Calculated properties

Crystal & System & Method & Remark & Result \\
\hline
interstitial C at the asymmetric 35.4° grain boundary (1 -4 1)/(-11 -4 5) (Σ27) in bcc Mo & site ranked 3 of 67 from the most stable by a learned potential, 0.79 solute atoms per nm² & LAK + Landauer transport & the same calculation in r2SCAN missed its lab check on pure metals' clean boundaries & solute contribution to the specific grain boundary resistance 0.016 fΩ m²; area-normalized resistance 1.01 fΩ m²; average probability that an electron coming from the (1 -4 1) grain is reflected 54.7 %; average probability that an electron coming from the (-11 -4 5) grain is reflected 53.9 %; specific Landauer conductance (per unit area) 0.5367 ×10¹⁵ S/m² \\
interstitial carbon at the asymmetric 35.4° Σ27 grain boundary (1 -4 1)/(-11 -4 5) in face-centred cubic copper & MLFF-screened site, rank 1 out of 65 counting from the most stable, areal solute concentration 1.23 atoms/nm² & r2SCAN + Landauer transport & this method missed its lab check on pure metals' clean boundaries; the solute changed the boundary's structure & solute contribution to the specific grain boundary resistance 0.114 fΩ m²; area-normalized resistance 0.281 fΩ m²; mean electron reflectance 24.1 %; specific Landauer conductance (per unit area) 0.8581 ×10¹⁵ S/m² \\
C at the (10-13)[1-210] symmetric tilt grain boundary in hcp Ru & interstitial solute, N/A = 4.5 nm⁻² & LAK + Landauer transport & the same calculation in r2SCAN missed its lab check on pure metals' clean boundaries; may not be converged & solute contribution to the specific grain boundary resistance 0.070 fΩ m²; area-normalized resistance 0.389 fΩ m²; mean electron reflectance 40.7 %; specific Landauer conductance (per unit area) 1.046 ×10¹⁵ S/m² \\